Computed values

* [TiO(C3H2O4)(OH)2]²⁻(aq) + C3H4O4(aq) ⇌ [Ti(C3H2O4)2(OH)2]²⁻(aq) + H2O, ligand, in any protonation state: malonate: ωB97M-V/SMD//B3LYP-D4 with no outer waters (remark: not checked against measurements, and ωB97M-V/SMD's mean absolute error on binding constants is 9.3 log units) log10 of the equilibrium constant at 25 °C 13.2, standard Gibbs energy of reaction at 25 °C -75.4 kJ/mol
* 180-degree domain wall lying in (110) in ferroelectric Pca21 Hf0.5Zr0.5O2, with the tetragonal pattern kept and the polar layers in register, cations ordered in planes that alternate along c: r2SCAN+rVV10 (remark: not checked against measurements) calculated band gap (of a single domain, on the supercell's k-mesh) 4.52 eV, calculated band gap (with the walls, on the supercell's k-mesh) 4.37 eV, valence band edge relative to a single domain's 0.14 eV, conduction band edge relative to a single domain's -0.01 eV
* o-hafnium oxide (No. 29), substitutional aluminum on the hafnium site neighboring substitutional nitrogen on the oxygen site (Al(Hf)–N(O)), charge +3, spin 1/2, on the O site with 3 Hf at a mean 2.10 Å, about C1 symmetry, nucleus: Al with 4 O at 1.79 to 1.89 Å, 1 N at 1.95 Å and 2 Hf at 2.89 to 2.91 Å, part of the defect, 1.95 Å from the atom with the most spin: PBEsol on HSE06 geometries (remark: the electron may be partly the host's own) quadrupole coupling eQVzz/h of ²⁷Al 12.5 MHz, net spin on the atom (in its Voronoi cell) 0.018 electrons
* hydroxylated α-cristobalite SiO2(101) (single silanols, 4.9 OH/nm²), band of the antisymmetric Si-O stretch of O bonded to two Si (one mode per cell) at the reacting site before the step O-SiMe3* + AlCl3 → O-AlCl2* + SiMe3Cl (earlier: SiMe3(NMe2) binds at O-H and loses NMe2 as HNMe2), in-plane cell area of 1.6 nm²: rev-vdW-DF2 (remark: not checked against measurements) infrared intensity (per cell, field normal to the surface) 400 km/mol
* sinoite (disilicon dinitride oxide), substitutional manganese on the silicon site (Mn(Si)), charge -2, spin 5/2, about C1 symmetry, nucleus: Si with 1 O at 1.64 Å and 3 N at 1.64 to 1.75 Å, 3.21 Å from the atom with the most spin: HSE06 (remark: the isotropic part lacks core polarization) isotropic ²⁹Si hyperfine coupling a -3.36 MHz, axial ²⁹Si hyperfine coupling b (A∥ = a + 2b) -0.44 MHz
* an O vacancy with added N near the interface of amorphous ZrO2 on amorphous Al2O3, 0.1 Å into the amorphous Al2O3 from interface 1: r2SCAN (remark: one site in one model; a metastable level in HSE06; the defect moves or rebonds away from this site; includes a wider rearrangement of the stack; its depth differs with its charge; the same calculation in HSE06 missed its lab check) transition level above valence band of amorphous ZrO2 (+3/+2) 0.81 eV, transition level above valence band of amorphous ZrO2 (+2/+1) 0.93 eV
* splitting of surface-bound Ta(CH3O)(NH2) into surface-bound Ta(NH2) and CH3O on the nitrogen-terminated (10-11) face of the epsilon phase of TaN: harmonic transition-state theory on optB88-vdW//rev-vdW-DF2 (remark: the same calculation in rev-vdW-DF2 missed its lab check on barriers) log10 of the forward rate constant in s⁻¹ (200 °C) 3.2, log10 of the forward rate constant in s⁻¹ (300 °C) 4.8, log10 of the forward rate constant in s⁻¹ (400 °C) 5.9, log10 of the backward rate constant in s⁻¹ (300 °C, per site at unit coverages) 7.4
* amorphous Ga2O3, Ga atom (with a share of the trapped electrons; neighbours O at 1.85, 1.89 and 1.92 Å; nearest metal Ga at 2.41 Å; 5.18 Å from the defect) at interstitial H (charge -1; as a hydroxyl; nearest metals Ga at 2.4 Å, Ga at 2.6 Å, Ga at 2.8 Å, Ga at 2.8 Å and Ga at 2.9 Å): r2SCAN (remark: not checked against measurements; a learned potential made the glass; metals trap two of the electrons; without the cell's charged background, about 0.2 eV higher per unit of positive charge; with the core hole its sign may differ) initial-state Ga 1s binding-energy shift (relative to its element's mean in the defect-free film) -0.04 eV, initial-state Ga 1s binding-energy shift (relative to the same atom without the defect) 0.04 eV
* OH adsorbed on an Ir(111) slab already carrying 2.5 Me-amd per nm², 1.61 nm² cell, Me-amd: N,N'-dimethylacetamidinate: optB88-vdW//rev-vdW-DF2 (remark: the same calculation in rev-vdW-DF2 missed its lab check on clean surfaces; the clean surface's cell may differ in width) change in adsorption energy from the clean surface (positive if weaker) -0.08 eV
* gas-phase dissociative electron attachment e⁻ + Si(OH)(OMe)3 → Si(OH)(OMe)2⁻ + OCH3: CCSD(T)//ωB97X-D3(BJ) (remark: not checked against measurements) thermochemical threshold energy at 0 K 3.99 eV
* alpha-gallium nitride, substitutional manganese on the gallium site neighboring the lithium interstitial (Mn(Ga)–Li(i)), charge +1, spin 2, about C1 symmetry, nucleus: Ga with 4 N at 1.93 to 1.99 Å, 3.06 Å from the atom with the most spin: DD-PBE0 on HSE06 geometries quadrupole coupling eQVzz/h of ⁶⁹Ga 13.5 MHz, net spin on the atom (in its Voronoi cell) 0.007 electrons
* a-In–Ga–Zn–O with cation ratio In:Ga:Zn = 1:4:1, Ga atom (bonded to 4 O; 2.25 Å from the defect) at interstitial H (charge +1; as a hydroxyl; nearest metals Ga at 2.2 Å, Zn at 2.4 Å, Ga at 2.7 Å, In at 2.8 Å and In at 2.9 Å): r2SCAN (remark: not checked against measurements; a learned potential made the glass; without the cell's charged background, about 0.2 eV higher per unit of positive charge; with the core hole its sign may differ) initial-state Ga 1s binding-energy shift (relative to its element's mean in the defect-free film) 0.26 eV, initial-state Ga 1s binding-energy shift (relative to the same atom without the defect) 0.36 eV
* a-In–Ga–Zn–O with cation ratio In:Ga:Zn = 2:3:1, In atom (bonded to 5 O; 3.22 Å from the defect) at an O vacancy (charge 0; the missing O was bonded to 1 In and 2 Ga; nearest metals Ga at 1.7 Å, Ga at 1.8 Å, In at 2.6 Å, In at 3.2 Å and Zn at 3.5 Å): HSE06 on r2SCAN geometries (remark: such values missed their lab check, which had only other elements; a learned potential made the glass) quadrupole coupling C_Q of ¹¹⁵In 137 MHz
* In-Ga-O in the amorphous phase (In:Ga at. ratio 1:1), Ga atom (bonded to 5 O; 3.86 Å from the defect) at interstitial H (charge -1; as H on metal; nearest metals In at 1.8 Å, In at 2.1 Å, Ga at 2.7 Å, In at 3.2 Å and Ga at 3.4 Å): HSE06 on r2SCAN geometries (remark: such values missed their lab check; a learned potential made the glass; usually not the lowest form at this charge; includes a lasting rearrangement of the glass) quadrupole coupling C_Q of ⁷¹Ga 19.5 MHz
* zinc-blende GaP (F-43m), Ti on Ga's site, charge 0, spin 1/2, about D2 symmetry, nucleus: Ti with 4 P at 2.42 to 2.43 Å, part of the defect and with the most spin: r2SCAN on HSE06 geometries (remark: transition-metal guests' couplings missed their lab check; the orbital term is left out, and may be large; in a test radical the isotropic part was over 25% off the all-electron value) axial ⁴⁷Ti hyperfine coupling b (A∥ = a + 2b) 11.0 MHz
* reaction Zr(CH3O)(MeCp)2(CH2)* → Zr(CH3O)(MeCp)2* + CH2* on Al-terminated D023-ZrAl3(110): r2SCAN+rVV10//rev-vdW-DF2 (remark: this method puts whole depositions too far uphill) reaction energy (each species adsorbed separately) -0.11 eV